DFT results

| Compound | Symmetry | System | Functional | Remark | Density of states within about 0.4 eV of the Fermi energy [states/eV per atom] |
|---|---|---|---|---|---|
| orthorhombic Ta2RuCo5 | Cmmm, no. 65 | - | r2SCAN+rVV10 | - | 0.902 |
| tetragonal Ti5Pd3 | P4/mmm, no. 123 | neutral Pd antisite on the Ti site (Pd_Ti) (site 2 of 3), 32-site supercell | DFT (r2SCAN) | - | 0.994 |
| tetragonal RhAuCu2 | P4/mmm, no. 123 | neutral vacancy on the Au sublattice (V_Au), 32-site supercell | DFT (r2SCAN) | - | 0.950 |
| Ag2ZnSiS2Te2 | Fmm2 | - | DFT-PBEsol | - | 0.082 |
| Ni6BSi2 | P31m | neutral Si vacancy, 27-atom cell | HSE12 | - | 0.341 |
| tetragonal Ti2Ga5 | P4/mbm, no. 127 | neutral Ti antisite on the Ga site (Ti_Ga) (site 1 of 2), 42-site supercell | DFT (r2SCAN) | - | 0.550 |
| tetragonal YMo2Si2C | P4/mmm, no. 123 | neutral vacancy on the Y sublattice (V_Y), 48-site supercell | SOGGA | - | 0.526 |
| orthorhombic Ta5Rh | Cmmm, no. 65 | neutral vacancy on the Ta sublattice (V_Ta) (next to 4 Rh and 4 Ta), 36-site supercell | DFT (r2SCAN) | - | 0.829 |
| HfZrCS | P-3m1 | - | optB88-vdW | - | 0.222 |
| PdZn2F6 | P-31m | neutral Pd interstitial, 27-atom cell | r2SCAN+SOC | doubtful: a missing or small moment may come from starting with too little spin, or none | 0.215 |
| Ti2InN MAX phase | - | - | r2SCAN+SOC | - | 0.508 |
| tetragonal LaCoGe3 | I4mm, no. 107 | Ga substitutional on Ge (Ga_Ge) (5-fold site), site fraction 1/15 | SG4 | - | 0.396 |